Simulation summary

We ran PBEsol on rescaled r2SCAN geometries on the C_i–S_Mo defect pair in cubic Mo (Im-3m) (supercell size: 108 sites) (remark: not checked against measurements; the interaction reaches far, so further shells and periodic images may matter) and found that its E_b of the most stable configuration found (E_b > 0 for attraction) is 0.971 eV.
We ran RPBE//r2SCAN+rVV10 on the reaction Mn* + 2 Cl* + 2 CH3OH(g) → Mn vacancy + Mn(OCH3)2(g) + 2 HCl(g) at a top Mn atom (originally bonded to 5 Cl) on MnCl2 surface with (10-14) orientation (1.58 nm² supercell) (remark: r2SCAN+rVV10 missed its lab check on which materials etch) and found that its overall ΔE per removed atom is 2.76 eV.
When Hf on Ga's site next to interstitial H in β-Ga2O3 (C2/m) (in its lowest form at each charge) is calculated with DD-r2SCAN (remark: not checked against measurements), the relaxation volume of the defect with charge 0 is 11.9 Å^3, the formation energy sensitivity to equibiaxial tensile strain in the (001) plane for the defect with charge 0, ∂E_form/∂ε is -253 meV/% and the formation energy change per unit tensile strain under [100] uniaxial stress, defect charge 0 is -72 meV/%.
We ran r2SCAN with HSE06 band edges on Na substituting for Ti in rutile TiO2 (P4_2/mnm) (best-case growth conditions for incorporation, μ_Na = -2.69 eV and μ_Ti = -7.76 eV with the elemental standard states as zero) (remark: not checked against measurements) and found that its E_f(q = -1, E_F = E_VBM) is 5.76 eV.
We ran rev-vdW-DF2 on the band of the bend of OH bonded to two Al (the 3rd highest in wavenumber of 3 such; 4 modes per cell) at the reacting site after the step O-H* + (O)2HfCl2* → (O)3HfCl* + HCl (earlier: HfCl4 binds at O-H and loses Cl as HCl, then the grafted group loses Cl as HCl to another O-H) on hydroxylated alpha-Al2O3 (0001) carrying 15.3 × 10¹⁴ bridging OH/cm² (1.4 nm² surface cell) (remark: such values missed their lab check in r2SCAN+rVV10; the product may have lower forms; less sure, as it couples to atoms that were held) and found that its harmonic freq. (intensity-weighted avg.) is 751 1/cm.
We ran r2SCAN+rVV10 with HSE06 band edges on Si on Cd's site in Mg3CdTe4 (P-43m) (an ordered alloy) (remark: such peaks were too low in GaN) and found that its peak emission energy E_em for hole capture at charge 0 (if radiative) is 1.11 eV.
We ran BEEF-vdW on rev-vdW-DF2 geometries on an ordered monolayer of the phosphonic acid C8H19O3P (R-PO(OH)2 → RPO3H* + ½ H2, R = octyl) on pristine (100) face of ZrN (remark: this kind of calculation missed its lab check) and found that its packing density with the lowest energy per molecule among 3.18, 3.82 and 4.77 is 3.18 molecules/nm².
When an O atom (bonded to 3 In and 1 Ga at 1.84 to 2.34 Å) in amorphous In-Ga-Zn-O (In:Ga:Zn = 1:2:1) (quenched structure 6, no defects) is calculated with r2SCAN meta-GGA (remark: such values missed their lab check; a learned potential made the glass), the ¹⁷O quadrupolar coupling constant C_Q is 3.05 MHz and the electric field gradient asymmetry parameter is 0.88.
We ran HSE06 on r2SCAN geometries on an O atom (bonded to 3 In; 3.40 Å from the defect) at an O vacancy (charge 0; the missing O was bonded to 4 In; nearest metals In at 1.7 Å, In at 2.0 Å, In at 2.5 Å, In at 2.9 Å and Zn at 3.7 Å) in amorphous In-Ga-Zn-O (In:Ga:Zn = 10:1:1) (remark: such values missed their lab check; a learned potential made the glass) and found that its ¹⁷O quadrupolar coupling constant C_Q is 4.38 MHz.
When bond cleavage in HCOOH* to yield COOH* and H* on Rh(111) with an acetylacetonate adlayer of 1.9 ligands nm⁻² (1.57 nm² cell, acac: acetylacetonate) is calculated with optB88-vdW//rev-vdW-DF2 (remark: the same calculation in rev-vdW-DF2 missed its lab check on clean surfaces' barriers), the activation barrier relative to the adsorbed reactant is 0.49 eV and the reverse reaction barrier with respect to separately adsorbed products is 1.18 eV.
When Al on Zr's site next to Ge on Zr's site in monoclinic ZrO2 (P21/c) (charge 0, spin 1/2, about C1 symmetry, nucleus: Ge with 4 O at 1.80 to 1.83 Å, part of the defect, 2.7 Å from the atom with the most spin) is calculated with PBEsol on HSE06 geometries (remark: a lower, rearranged state exists; the isotropic part lacks core polarization), the a_iso(⁷³Ge) is 4.67 MHz and the anisotropic ⁷³Ge hyperfine coupling constant b (A∥ = a + 2b) is 0.10 MHz.
When a Mg vacancy defect complexed with F substituting for O in MgO (charge +1, spin 1, about Cs symmetry, nucleus: O with 6 Mg at 2.08 to 2.14 Å, 5.11 Å from the atom with the most spin, mean of 2 alike) is calculated with HSE06 hybrid DFT (remark: HSE06, which gave the structure, may spread the hole too far), the principal component of A(¹⁷O) with the smallest absolute value is 1.56 MHz, the ¹⁷O principal hyperfine coupling constant (middle by magnitude) is 1.59 MHz, the principal component of A(¹⁷O) with the largest absolute value is -6.35 MHz and the A_iso^core(¹⁷O) is 2.12 MHz.
We ran rev-vdW-DF2 on one Sn atom on a free-standing trigonal-prismatic (1H) TaS2 monolayer lacking one S atom in the upper face and the S atom directly beneath it (as adsorbed) and found that its d_min(Sn–S) is 2.79 Å.
We ran HSE06 ΔSCF on r2SCAN+rVV10 geometries on a Zr atom (in C8H26N4Zr; bonded to 4 N, and to O of the surface) of reacted Zr(NMe2)4 (turned into C8H26N4Zr (with H2 from the slab, on O)) on hydroxylated monoclinic HfO2(-111), with 2.3 terminal OH, 2.3 bridging OH and 2.3 H2O per nm² (coverage 0.76 per nm²) (remark: its lab check passed, but had no case like this; its calibration, in a metal, may not carry over; other products may be lower; less sure for a transition metal in a compound) and found that its Zr 3d5/2 binding energy (referenced to the vacuum level of the adsorbate-free surface, calibrated to one measured line) is 186.48 eV.
We ran ωB97X-D3(BJ) on gaseous W(CO)5(SMe2) (name: pentacarbonyl(dimethyl sulfide)tungsten) and found that its minimum center–ligand bond length r(W–C) is 2.002 Å, its max. central atom-ligand distance d(W-C) is 2.065 Å, its distance between W and S is 2.528 Å, its smallest C–W–C valence angle is 89 °, its largest ∠C–W–C is 179 ° and its minimum bond angle θ(C–W–S) is 89 °.
When the band of the twist of CH2 bonded to C and three Ru (one mode per cell) at the reacting site after the step ZnEt2 → ZnEt* + Et* on bare Ru(0001) surface (1.0 nm² surface cell) is calculated with r2SCAN+rVV10 (remark: not checked against measurements; the product may have lower forms), the I_IR per cell (E ⊥ surface) is 0.0 km/mol.